Calculated properties

Cu7Ni (space group Fm-3m), neutral Ni-on-Cu antisite (next to 12 Cu), 32-atom cell / SCAN / density of states within about 0.4 eV of the Fermi energy: 0.376 states/eV per atom
Al3In (space group No. 166), neutral point defect v_Al, -1.5% biaxial strain in the (111) plane, 36-atom supercell / r2SCAN / density of states within about 0.4 eV of the Fermi energy: 0.412 states/eV per atom
MnFeO2 (space group No. 141) / PBE / length of lattice vector a: 4.332 Å / c: 8.933 Å / mass per unit volume: 5.658 g cm⁻³ / average nearest-neighbour interatomic distance: 2.166 Å / minimum interatomic distance: 2.166 Å
Nb2CN (space group No. 166) / PBE / density of states within about 0.2 eV of the Fermi energy: 0.307 states/eV per atom / average band velocity magnitude at EF: 7.316 10⁵ m/s
GaAlO3(10-11) surface (space group No. 148), film 8.1 angstroms in thickness / optB88-vdW / EA: 4.7 eV
WMoTe4 (space group No. 187), point defect Al_Mo, substituted fraction x = 1/4 / rev-vdW-DF2 / length of lattice vector a: 3.572 Å / c: 14.00 Å / average bond length at the dopant site (6 nearest neighbors): 2.785 Å / ΔV_atom/V_atom: 1.480 %
hexagonal GeSb4Te7, point defect P_Te (site 3 of 4), substituted fraction x = 1/21 / PET-MAD-S 1.6 (machine-learned potential) (remark: doubtful: it includes the strain energy of another functional's geometry) / ΔE_sub: 1.0 eV
Sc2YInAl2N6 (space group No. 1), neutral point defect Y_Sc (site 2 of 2), relative to the pure elements, supercell of 36 atoms / r2SCAN+D3(BJ) (remark: doubtful: it includes the strain energy of another functional's geometry) / ΔEf: 0.3 eV